Calculations on interstitial Au in Zn4SeS3 (P-43m) (an ordered alloy) with hybrid DFT (HSE06) (remark: a lower state may be missing; spin-orbit coupling matters here, and is left out; less sure for a partly filled d or f shell; the host's gap may be too narrow; this method missed its lab check) yield a transition level above valence band (+1/-1) of 2.75 eV and a transition level below conduction band (+1/-1) of 0.29 eV.